Within DFT (r2SCAN), Zn2SeS (space group P3m1, no. 156) is found to have a Δa/a (%) per 1% ΔV/V of 0.35 and a Δc/c0 in percent at a ΔV/V0 of 1% of 0.30. Pt3Ge2 (space group Cmcm, no. 63) was studied in DFT (r2SCAN), where its Δa/a (%) per 1% ΔV/V equals 0.61, its Δb/b (%) per 1% ΔV/V equals 0.31 and its Δc/c0 in percent at a ΔV/V0 of 1% equals 0.08. beta-lead monoxide (space group Pbcm, no. 57) was studied in r2SCAN+rVV10, where its Δa/a (%) per 1% ΔV/V equals 0.58, its Δb/b (%) per 1% ΔV/V equals 0.39 and its Δc/c0 in percent at a ΔV/V0 of 1% equals 0.04. beta-Ca3Al2N4 was studied in DFT (r2SCAN), where its Δa/a (%) per 1% ΔV/V equals 0.29, its Δb/b (%) per 1% ΔV/V equals 0.34 and its Δc/c0 in percent at a ΔV/V0 of 1% equals 0.38. Within r2SCAN+rVV10, Sr2N (space group R-3m) is found to have a Δa/a (%) per 1% ΔV/V of 0.24 and a Δc/c0 in percent at a ΔV/V0 of 1% of 0.51. SrGaAs (space group Pnma, no. 62) was studied in r2SCAN+rVV10, where its Δa/a (%) per 1% ΔV/V equals 0.40, its Δb/b (%) per 1% ΔV/V equals 0.29 and its Δc/c0 in percent at a ΔV/V0 of 1% equals 0.31. HfNiGa (space group P-62m) was studied in DFT (r2SCAN), where its Δa/a (%) per 1% ΔV/V equals 0.33 and its Δc/c0 in percent at a ΔV/V0 of 1% equals 0.35. rutile molybdenum(IV) oxide (space group P42/mnm, no. 136) was studied in r2SCAN+U, where its Δa/a (%) per 1% ΔV/V equals 0.40 and its Δc/c0 in percent at a ΔV/V0 of 1% equals 0.21.